Simulation summary

At the OFR2 level, the $\mathrm{Rh_{Si}}^{0}$ defect in MgRh$_{2}$Si [#123] (32-atom cell, μ$_{i}$ = μ$_{i}$(pure element)) (remark: doubtful: it includes the strain energy of another functional's geometry) shows a formation enthalpy of 2.29 eV.
At the DFT-LDA level, a 2D sheet of ZrTe$_{2}$ [#186] (layer count 2) (remark: doubtful: the result may have an error that comes from the set-up or the analysis) shows a WF of 5.16 eV.
According to HISS, a 2D sheet of HPbOI [#12] (layer count 3) has a calculated band-gap energy of 3.15 eV.
According to SG4, a (001) film of Sr2NF (about 13 Å thick, with H for the outermost F) has an E$_{vac}$ − E$_{CBM}$ of 1.10 eV.
According to r²SCAN+D3(BJ), the $\mathrm{Cd_{In}}$ defect in ordered In$_{0.5}$Ga$_{0.5}$P [#166] (site fraction 1/8) has a substitution energy of 0.60 eV.
According to HSE, RhZnSn [F-43m] has a calculated band-gap energy of 0.00 eV.
At the r²SCAN+rVV10 level, a (11$\bar{2}$0)-oriented surface of RbNiBr$_{3}$ [#194] (10.9 Å thick) (remark: not the ground state) shows a net magnetic moment μ of 0.40 μB/atom.
At the BLYP level, LaNiAu$_{2}$ [#63] shows an electronic density of states near the Fermi level (within about 0.2 eV) of 0.520 states/eV per atom.
At the GGA-PBEsol level, the $\mathrm{Fe_{Al}}^{0}$ defect in Fe$_{6}$Al$_{2}$B [#189] (27-atom cell, μ$_{i}$ = μ$_{i}$(pure element)) shows a formation enthalpy of 1.31 eV.
At the r²SCAN+D3(BJ) level, a neutral Pt vacancy (site 2 of 2) in Zr2Pt3Se10 [P-3m1] (45-atom cell) shows an electronic density of states near the Fermi level (within about 0.4 eV) of 0.185 states/eV per atom.
According to GGA-PBEsol, In4Ag3AuAs8 [P-1] has a mean atomic volume of 21.7 Å3/atom.
According to r²SCAN, AgInSn$_{2}$ [#123] has a unit-cell edge length a of 3.302 Å, a lattice parameter c of 8.930 Å, a density ρ of 7.845 g/cm³, an average distance from each atom to its closest neighbor of 3.118 Å and a shortest interatomic contact of 3.056 Å.
At the HSE level, the (010) surface of SrAu2SnSe4 [I222] (11.8 Å film) shows a valence band maximum below the vacuum level of 5.86 eV.
At the HSE level, a (010)-oriented surface of Ca$_{2}$N$_{2}$S [#15] (3.9 Å thick) (remark: doubtful: it includes the strain energy of another functional's geometry) shows a specific surface energy of 0.66 J/m^2.
At the HSE level, a (010)-oriented surface of NiCu$_{5}$Al$_{6}$ [#65] (18.5 Å thick) shows a calculated band-gap energy of 0.00 eV.
According to HISS, PdSiGe$_{2}$P$_{2}$ [#1] (remark: doubtful) has a calculated band-gap energy of 0.26 eV.
At the r²SCAN level, O substituting for N (next to 3 Al and 1 Sc) in Sc3GaAl2N6 [Cm] (5.56% O) shows a unit-cell edge length a of 11.29 Å, a cell length b of 3.361 Å, a lattice parameter c of 7.697 Å, a mean dopant–neighbour distance over the 4 closest atoms of 2.051 Å and a relative change in volume per atom of -0.596 %.
At the HSE12s+SOC level, a (110)-oriented surface of Ca$_{2}$LaY [#99] (5.3 Å thick) (remark: doubtful: it includes the strain energy of another functional's geometry) shows a specific surface energy of 0.63 J/m^2.
At the r²SCAN level, a neutral Ba vacancy in BaLaTe2 [R3m] (28-atom cell) shows an average outward relaxation of the first-neighbor shell around the defect of 0.038 Å and a maximum host-atom displacement of 0.149 Å.
At the GGA-PBEsol level, ordered Ba$_{0.5}$Sr$_{0.25}$Ca$_{0.25}$ [#160] (remark: without LO-TO splitting) shows a maximum zone-center phonon frequency (no LO-TO splitting) of 116 cm⁻¹.
According to r²SCAN, the $\mathrm{V_{Ti}}^{0}$ defect (site 1 of 2) in Cu$_{2}$Ti$_{3}$O$_{8}$ [#12] (26-atom host supercell) (remark: not the ground state) has a net μ$_{spin}$ per cell of 0.061 μB and a largest atomic spin magnetic moment of 0.029 μB.
According to r²SCAN, Y$_{2}$NiF$_{8}$ [#12] has a mean atomic volume of 13.0 Å3/atom.
At the HSE level, ZrSi$_{2}$O$_{6}$ [#15] shows a shortest interatomic contact of 1.610 Å.
According to r²SCAN+SOC, the (110) surface of CuZnBi [F-43m] (10.9 Å film) (remark: doubtful: it includes the strain energy of another functional's geometry) has a specific surface energy of 0.53 J/m^2.
At the GGA-PBEsol level, the $\mathrm{V_{Te}}^{0}$ defect (next to 3 Cd and 1 Hg) in ordered Cd$_{0.6}$Hg$_{0.4}$Te [#8] (30-atom cell, μ$_{i}$ = μ$_{i}$(pure element)) shows a formation enthalpy of 1.89 eV.
At the GGA-PBEsol level, a (10$\bar{1}$0)-oriented surface of VAl$_{5}$ [#182] (12.6 Å thick) shows a WF of 3.95 eV.
According to GGA-PBEsol, a (100)-oriented surface of Sr$_{2}$AlBiO$_{6}$ [#87] (11.1 Å thick) has an E$_{vac}$ − E$_{CBM}$ of 5.71 eV.
At the GGA-PBEsol level, ZrPd$_{6}$Au$_{2}$ [#12] shows an electronic density of states near the Fermi level (within about 0.2 eV) of 0.443 states/eV per atom, a modulus of rigidity (Hill average) of 67.46 GPa, an E$_{Hill}$ of 181.2 GPa, a Poisson's ratio (Voigt–Reuss–Hill average) of 0.343, a polycrystalline P-wave velocity of 4.606 km s⁻¹ and a transverse acoustic velocity v$_{T}$ in polycrystalline form of 2.253 km s⁻¹.
In experiments on Na2Ti6O13 (C2/m), the band gap is 3.5 eV (powder). At the r²SCAN level, Na$_{2}$Ti$_{6}$O$_{13}$ [#12] shows a calculated maximum gap around the Fermi energy of 3.462 eV and a calculated ε(lowest unoccupied) − ε(highest occupied) of 3.462 eV.
According to DFT-LDA, the $\mathrm{As_{Co}}$ defect in CoSn$_{2}$ [#140] (site fraction 1/8) (remark: doubtful: it includes the strain energy of another functional's geometry) has a substitution energy of 2.00 eV.
According to HSE, the (010) surface of Ba5Bi2O2 [C2/m] (5.5 Å film) has a calculated minimum direct energy gap of 0.209 eV.
According to HSE12, the $\mathrm{V_{O}}^{0}$ defect (site 1 of 4) in La$_{5}$Ir$_{2}$O$_{12}$ [#12] (38-atom host supercell) (remark: doubtful: the average over energy may be far from the value at the Fermi level itself, and can even change the other way) has an electronic density of states near the Fermi level (within about 0.4 eV) of 0.113 states/eV per atom.